We ran PBEsol on P_Au at the 60° 1/2⟨110⟩ dislocation in Au (gold) (Fm-3m, cubic) (dislocation with b = 1/2⟨110⟩ lying along ⟨110⟩ in the (111) slip plane, defect–image distance 8.7 Å along the line) (remark: the same calculation in r2SCAN missed its lab check in other metals) and found that its defect–dislocation interaction energy, with attraction counted as positive is 0.27 eV.
When an unsupported 3-cation-layer Hf0.5Zr0.5O2 (101) slab cleaved from the tetragonal P42/nmc phase (4 H2O adsorbed on each side of the slab per 45 Å² cell, Hf and Zr on alternating planes, indexed to a 3.6 × 3.6 × 5.2 Å bulk cell) is calculated with r2SCAN+rVV10 (remark: not checked against measurements; it may have no barrier to the lower form; only metastable), the excess energy over the most stable geometry identified for the same slab is 30 meV per cation.
We ran r2SCAN ΔSCF on a Ga atom (neighbours O at 1.84, 1.85 and 1.97 Å; H at 1.56 Å; nearest metal Zn at 3.06 Å; 1.56 Å from the defect) at interstitial H (charge -1; as H on metal; nearest metals Ga at 1.6 Å, Ga at 2.0 Å, Ga at 2.5 Å, Ga at 3.1 Å and Zn at 3.4 Å) in amorphous gallium zinc oxide with an atomic Ga:Zn ratio of 2:1 (remark: not checked against measurements; a learned potential made the glass; usually not the lowest form at this charge; without the cell's charged background, about 0.2 eV higher per unit of positive charge) and found that its Ga 2p BE shift vs. mean Ga BE of the defect-free film is 0.25 eV.
We ran DD-r2SCAN + one-dimensional multiphonon theory with HSE06 coupling on Ti on Ge's site in α-quartz GeO2 (P3121) (net spin 1 μB at charge +1 and 0 μB at charge 0) (remark: the same atoms are lower as another defect; the carrier changes its orbital on the way; from an extrapolated curve; near or past the s-wave limit, so it only shows fast capture; such values missed their lab check badly, and real capture can be far faster) and found that its hole capture cross section by direct multiphonon emission at room temperature for the defect in charge state 0 is 6e-15 cm².
When a surface O atom (bonded to H and 2 Al, and to Sn of the adsorbate; donating 2 H bonds to O; level with the adsorbate-free surface's top heavy atom) beside intact adsorbed SnCl2 on hydroxylated (0001) surface of α-Al2O3 with a bridging OH density of 15.3 nm⁻² (0.73 nm⁻² coverage) is calculated with r2SCAN on r2SCAN+rVV10 geometries, the Q_Bader of O (ground state) is -1.49 e and the Bader charge on O in the core-hole state, including the charge of the hole is -0.96 e.
When the gas-phase reaction Hf(MeCp)2(CH3)2 + Si(OH)(NH2)3 → Hf(OSi(NH2)3)(MeCp)(CH3)2 + MeCpH (second reactant: a molecular model of a silanol on nitride; surface modeled: silicon nitride; MeCpH: 1-methylcyclopentadiene) is calculated with ωB97M-V//ωB97X-D3(BJ) (remark: not checked against measurements; the new group bends back onto the metal, which a surface may not allow), the heat of reaction ΔH at 298 K is -8.6 kJ mol⁻¹, the Gibbs free energy of reaction at 100 °C and 1 bar is -11.8 kJ mol⁻¹, the Gibbs free energy of reaction at 200 °C and 1 bar is -11.8 kJ mol⁻¹, the Gibbs free energy of reaction at 300 °C and 1 bar is -11.6 kJ mol⁻¹ and the Gibbs free energy of reaction at 400 °C and 1 bar is -11.1 kJ mol⁻¹.
We ran DD-PBE0 on Cl interstitial in amorphous In-Ga-Zn-O (In:Ga:Zn = 4:1:1) (at a site where it rests at charge -1 as a chloride ion, with Cl bonded to In at 2.60 Å, In at 2.77 Å, In at 2.85 Å, In at 2.87 Å, Fermi level at the conduction band minimum, against ½Cl2) (remark: a learned potential made the glass; not checked against measurements; one site in one model) and found that its E_f (q = -1) is -0.58 eV.
We ran r2SCAN+rVV10 on the reaction As-As + H2 → As-H + H-As of one molecule with one As-As bond in As2Se3 in the amorphous state (at one 2.51 Å bond picked for a low transition state and as typical, with the attacked As bonded to 1 Se and 2 As, and the leaving As to 2 Se and 1 As at angles of 89° and 107° to the bond) (remark: this method missed its lab check on reaction energies; a learned potential made the glass) and found that its energy of reaction from the separated gas molecule and glass, negative when energetically favored is 0.63 eV.
We ran r²SCAN on La-doped polar orthorhombic Hf0.5Zr0.5O2 (Pca2₁) with La on 12.5% of cation sites and charge-compensating vacancies on 3.12% of O sites (on a (001) polar-phase template at 0% epitaxial strain, in its own energetically favored orientation, one Hf14Zr14La4O62 quasirandom configuration) (remark: not checked against measurements) and found that its ΔE vs. polar Pca21 film is 0.0 meV per formula unit.
When the reaction of Ta(CH3)3Cl2 with CH3CH2OH to form Ta(CH3CH2O)(CH3)3Cl and HCl in the gas phase is calculated with transition-state theory with Eckart tunneling on r2SCAN-D4//ωB97X-D3(BJ) (remark: the same calculation in ωB97M-V missed its lab check on rates), the log₁₀ of the rate coefficient in cm³ molecule⁻¹ s⁻¹ at 100 °C in the high-pressure limit is -16.3, the log₁₀ of the rate coefficient in cm³ molecule⁻¹ s⁻¹ at 200 °C in the high-pressure limit is -16.0, the log₁₀ of the rate coefficient in cm³ molecule⁻¹ s⁻¹ at 300 °C in the high-pressure limit is -15.8 and the log₁₀ of the rate coefficient in cm³ molecule⁻¹ s⁻¹ at 400 °C in the high-pressure limit is -15.6.
When an N vacancy with added 2 H near the interface of Si3N4 on the polar faces of Al0.25Ga0.75N (1.4 Å into the Al0.25Ga0.75N from interface 1, the metal face, (0001), of Al0.25Ga0.75N against Si3N4) is calculated with r²SCAN (remark: one site in one model; shallow levels aren't counted; the passivant doesn't stay bonded at the defect; its depth differs with its charge), the equilibrium trap charge state with the Fermi level at Ev of Al0.25Ga0.75N is 3 e and the thermodynamically stable charge state at EF = E_CBM in Al0.25Ga0.75N is 1 e.
We ran r2SCAN-D4/SMD//B3LYP-D4 with 12 explicit outer waters on the aqueous equilibrium [Cu(C2H4NO2)2(H2O)2] + C2H4NO2⁻ ⇌ [Cu(C2H4NO2)3]⁻ + 2 H2O (ligand, in any protonation state: glycinate) (remark: the same calculation in ωB97M-V/SMD missed its lab check; the method's mean absolute error on like measurements is 2.9 log units) and found that its log K for binding at 25 °C is 0.7.
When 1L MgCl2 on 1L PtS2 in parallel orientation with AbC BcA registry (anion positions in capital letters, lowest plane first, strained to remove the lattice mismatch) is calculated with rev-vdW-DF2 (remark: not checked against measurements), the theoretical electronic band gap is 1.7 eV.
When a Ga atom (neighbours O at 1.83, 1.83 and 1.94 Å; H at 1.55 Å; nearest metal Zn at 2.78 Å; 1.55 Å from the defect) at interstitial H (charge -1; as H on metal; nearest metals Ga at 1.6 Å, Zn at 2.3 Å, Zn at 2.4 Å, Ga at 2.7 Å and Zn at 3.1 Å) in non-crystalline In–Ga–Zn oxide with [In]:[Ga]:[Zn] = 1:3:2 is calculated with r²SCAN (remark: such values missed their lab check; a learned potential made the glass; usually not the lowest form at this charge), the nuclear quadrupole coupling constant C_Q of ⁷¹Ga is 22.8 MHz and the quadrupolar asymmetry parameter ηQ is 0.65.
When an In atom (bonded to 5 O; 3.93 Å from the defect) at interstitial H (charge -1; as H on metal; nearest metals Zn at 1.6 Å, In at 2.0 Å, In at 2.7 Å, Zn at 2.7 Å and Zn at 2.8 Å) in amorphous indium zinc oxide with an atomic In:Zn ratio of 1:1 is calculated with LAK on r2SCAN geometries (remark: such values missed their lab check, which had only other elements; a learned potential made the glass; usually not the lowest form at this charge; includes a lasting rearrangement of the glass; the sign means little, as η is near 1), the ¹¹⁵In quadrupole coupling C_Q (eQV_zz/h) is 181 MHz.
We ran r²SCAN on the (Mg_Si–F_O) defect complex in α-quartz silica (net spin moment: 1 μB for charge 0, 0 μB for charge -1) (remark: the carrier changes its orbital on the way; from an extrapolated curve; such barriers missed their lab check, and real ones can be far lower) and found that its classical hole capture barrier at charge -1 from the configuration coordinate diagram is 0.15 eV.
We ran r2SCAN + T-matrix and Boltzmann transport on Nb on Ga's site in wurtzite GaN (P63mc) (charge +1, 1 unpaired electron, no free-carrier scattering, 1e20 defects/cm³) (remark: this method missed its lab check on dopants that give free carriers; the defect's scattering is probably a little low; leaves out scattering by the defect's spin or reorientation) and found that its average phonon-defect scattering rate at 1 THz is 0.42 ns⁻¹, its average phonon-defect scattering rate at 1.5 THz is 3.3 ns⁻¹, its average phonon-defect scattering rate at 2 THz is 33 ns⁻¹, its average phonon-defect scattering rate at 3 THz is 110 ns⁻¹, its average phonon-defect scattering rate at 4 THz is 53 ns⁻¹ and its average phonon-defect scattering rate at 6 THz is 35 ns⁻¹.
We ran PBEsol on r2SCAN geometries on the Sc_Ti defect in Ti2N (dititanium nitride) (P42/mnm, tetragonal) (element-rich limits at μi = μi(pure element) or where a vacancy formation energy reaches zero, other compounds neglected) (remark: not checked against measurements) and found that its solution energy of Sc under Ti-rich conditions, relative to bulk Sc is 0.50 eV and its solution energy of Sc under N-rich conditions, relative to bulk Sc is -1.71 eV.
We ran BEEF-vdW on rescaled rev-vdW-DF2 geometries on substitutional Nb at the Rh site 4.3 Å below the Al/Rh-terminated RhAl(110) surface (remark: the same calculation in rev-vdW-DF2 missed its lab check on pure metals) and found that its substitution energy of Nb for Rh relative to bulk Nb and bulk Rh is 3.11 eV.
We ran r²SCAN on Ga-doped polar orthorhombic ZrO2 (Pca2₁) with Ga on 12.5% of cation sites and charge-compensating vacancies on 3.12% of O sites ((111) film, 0% biaxial strain, Zr28Ga4O62 SQS cell, single domain, axis 1 = long axis, axis 3 ∥ P (fluorite reference)) (remark: not checked against measurements; the polar phase is strongly distorted) and found that its 33 component of the piezoelectric stress tensor e is -0.93 C/m2, its 31 component of the piezoelectric stress tensor e is -0.52 C/m2, its 32 component of the piezoelectric stress tensor e is -2.00 C/m2, its 15 component of the piezoelectric stress tensor e is -0.15 C/m2 and its 24 component of the piezoelectric stress tensor e is 0.91 C/m2.
We ran r2SCAN+rVV10 on ferroelectric Pca21-phase Hf0.5Zr0.5O2 with uncompensated V_O (1.56% of O sites) ((001) layer under equibiaxial strain of +2%, one Hf16Zr16O63 special quasi-random cell, domain-wall-free switching with interchange of spacer and polar sublayers) and found that its transition-state cell volume normalized per cation site is 34.64 Å^3 and its theoretical electronic band gap (at the transition state) is 1.6 eV.
When interstitial Cl in Mo3Si (Pm-3n) (another low site, Cl next to 1 Si and 3 Mo, 1.39 Å from the nearest ideal Si site) is calculated with r²SCAN, the closest Cl-Si contact is 2.03 Å and the closest Cl-Mo contact is 2.17 Å.
When the decomposition of surface-bound N2H4 to surface-bound NH2NH and H on Mo(321) with 3.6 coadsorbed N(CH3)2 per nm² (in-plane cell area 1.11 nm²) is calculated with RPBE//rev-vdW-DF2 (remark: not checked against measurements), the ΔE_rxn (species adsorbed separately) is -1.35 eV.
When the reactant complex of the gas-phase protolysis Ti(CH3)Cl3 + N2H4 → Ti(NH2NH)Cl3 + CH4 (singlet) is calculated with ωB97X-D3(BJ), the Ti–C distance (bond broken in the reaction) is 2.04 Å, the titanium-carbon bond order from Mayer analysis for the bond that the reaction breaks is 1.19, the H–N distance (bond broken in the reaction) is 1.02 Å, the hydrogen-nitrogen bond order from Mayer analysis for the bond that the reaction breaks is 0.95, the r(Ti–N) for the bond made in the reaction is 2.28 Å and the Ti-N Mayer bond order (bond formed by the reaction) is 0.42.
When the gas-phase ion-pair formation e⁻ + PtMe2(PMe3) → PtMe2⁻ + PMe3⁺ + e⁻ is calculated with B2GP-PLYP-D3(BJ)//ωB97X-D3(BJ) (remark: not checked against measurements), the thermochemical onset at 0 K is 8.78 eV.
When Zr diffusion by exchange with a vacancy in VN (vanadium nitride) (P-6m2, hexagonal) (on the V sublattice, in a pair with one V vacancy) is calculated with PBEsol on r2SCAN geometries (remark: the same calculation in r2SCAN missed its lab check; a structure wasn't relaxed in its final electronic state), the activation energy of diffusion at a fixed vacancy concentration is 2.01 eV.
We ran PBEsol ΔSCF on r2SCAN+rVV10 geometries on an O atom (in OH; bonded to H, and to 2 Pt of the surface) of the adsorbed product of the step H2O → OH* + H* (H2O dissociates at a bond to H) on bare Pt(111) (coverage 0.94 per nm²) (remark: the program warned about the relaxation's electronic state; the product may have lower forms) and found that its binding energy of the O 1s photoemission line (zero at the Fermi level, calibrated using one measured line) is 530.56 eV.
When the reaction SiI2N(CH3)2* → N(CH3)2* + SiI2* on Si-terminated ZrSi2(021) (axes c < a < b) is calculated with rev-vdW-DF2 (remark: the barrier may be too low, as DFT didn't follow the whole path), the N-Si bond length in the transition state (breaking bond) is 2.62 Å, the magnitude of the TS imaginary frequency with the slab atoms held fixed is 107 cm-1, the net QTAIM charge on the adsorbate in the transition state is -1.02 e and the ΔZPE‡ (forward) is -0.04 eV.
When aqueous [Mg(C6H5O2)(H2O)4]⁺ (octahedral, singlet, ligand bound by 1 phenolic O and 1 phenolic OH, protonated at coordinated phenolic O; ligand, in any protonation state: catecholate) is calculated with ωB97M-V/SMD//B3LYP-D4 with 12 explicit outer waters, the sum of IAO charges on the outer-shell water molecules is 0.30 e.
We ran TASK on the indium vacancy (V_In) close to the interface of arsenic-terminated In0.5Ga0.5As(001) with Al2O3 (In0.5Ga0.5As side of interface 2, 2.3 Å in, lower (001) face of In0.5Ga0.5As with As termination against Al2O3, 4 As first neighbours) (remark: one site in one model; the defect moves or rebonds away from this site; includes a wider rearrangement of the stack; the same calculation in HSE06 missed its lab check) and found that its Hubbard U of the defect level, U_eff, with q = -1 as the middle charge state is -0.65 eV and its Hubbard U of the defect level, U_eff, with q = -2 as the middle charge state is 1.02 eV.
When the reaction CH3* → CH2* + H* (decomposition of an adsorbed fragment; the group's H moves to a surface Ga atom that is two bonds from its site, and its C atom bonds to a surface As atom that is bonded to its site) at two bonded surface atoms (Ga-CH3 and As-H) on otherwise unpassivated GaAs(110) surface (A = 1.35 nm² per surface cell) is calculated with transition-state theory on RPBE//r2SCAN+rVV10 (remark: r2SCAN+rVV10 missed its lab check on barriers), the log10(k/s⁻¹) at 400 °C is -10.0, the log10(k/s⁻¹) at 550 °C is -5.8 and the log10(k/s⁻¹) at 700 °C is -2.9.
We ran harmonic transition-state theory on r2SCAN+rVV10//rev-vdW-DF2 on the reaction RhO(Cp)* → RhO* + (Cp)* on Rh(100) (remark: the same calculation in rev-vdW-DF2 missed its lab check on barriers) and found that its base-10 logarithm of the per-site reverse rate constant in s⁻¹ at 300 °C and unit coverages is 4.7.